First-principles data

Compound; Space group; Case; Theory; Incompressibility [GPa]; observed
K2SiP2; Ibam; -; r2SCAN meta-GGA; 27; -
Au3Zn intermetallic; I4/mcm, no. 140; -; r2SCAN meta-GGA; 138; -
half-Heusler TaFeSb; -; -; r2SCAN meta-GGA; 190; -
spinel cadmium indium oxide; -; -; r2SCAN+rVV10; 152; -
Nb9O18I10; C2/m, no. 12; non-spin-polarized; r2SCAN+rVV10; 22; -
ramsdellite manganese(IV) oxide; -; -; r2SCAN+U; 148; MnO2 (pyrolusite, P42/mnm): bulk modulus 260 GPa (isothermal)
VIr3 intermetallic; P63/mmc, no. 194; -; DFT (PBE); 323; -
YbMgGa intermetallic; P-62m, no. 189; -; r2SCAN meta-GGA; 49; -
Li3TeS3Cl; R3m, no. 160; -; r2SCAN+rVV10; 26; -
palladium gold sulfide (Pd3AuS4); P42/m, no. 84; -; r2SCAN meta-GGA; 117; -
HfTaW6Mo intermetallic; P-3m1, no. 164; -; r2SCAN meta-GGA; 268; -
sodium nickel cobalt oxide (NaNi2CoO6); C2/m, no. 12; -; r2SCAN+rVV10; 98; -
Hf2W3Re intermetallic; P63/mmc, no. 194; -; r2SCAN meta-GGA; 243; -
zirconium vanadium fluoride (ZrVF6); Fm-3m, no. 225; -; r2SCAN meta-GGA; 84; -
NiPdSi; P-62m; -; r2SCAN meta-GGA; 205; -
LiPd5Be3Ga intermetallic; P4/mmm, no. 123; -; r2SCAN meta-GGA; 155; -
CeB2C; R-3m, no. 166; -; DFT (PBE); 160; -
NiBe3; P4/mmm; -; r2SCAN meta-GGA; 161; -
scandium titanium antimonide (ScTiSb); I4/mmm, no. 139; -; DFT (PBE); 91; -
rubidium gold antimonide (Rb3Au3Sb2); R-3m, no. 166; -; r2SCAN+rVV10; 22; -
Zr2FeCo2NiSi4; P-4m2; -; r2SCAN meta-GGA; 181; -
Sm4O4Se3; Amm2; -; DFT (PBE); 84; -
defect chalcopyrite CdAl2Te4; -; -; r2SCAN+rVV10; 33; -
rubidium silver vanadium sulfide (Rb2AgVS4); Fddd, no. 70; -; r2SCAN+rVV10; 22; -
antifluorite Mg2Ge; Fm-3m; -; r2SCAN meta-GGA; 56; bulk modulus 54.6 GPa (Voigt average from measured stiffnesses)
LaRu2B2; Fddd; no spin; r2SCAN meta-GGA; 177; -
thallium thulium telluride (TlTmTe2); P63/mmc, no. 194; -; r2SCAN+rVV10; 37; -
thallium thulium telluride (Tl3TmTe6); Cm, no. 8; -; r2SCAN+rVV10; 31; -
HoThAsS; P4/mmm, no. 123; -; r2SCAN meta-GGA; 104; -
Zr2RuIn8 intermetallic; P4/mmm, no. 123; -; r2SCAN meta-GGA; 89; -
cubic SrTiO3; Pm-3m; no spin; DFT (PBE); 170; SrTiO3 (Pm-3m): bulk modulus 176 GPa (298 K, isothermal)
CaRh2Ge2; I4/mmm; -; r2SCAN meta-GGA; 113; -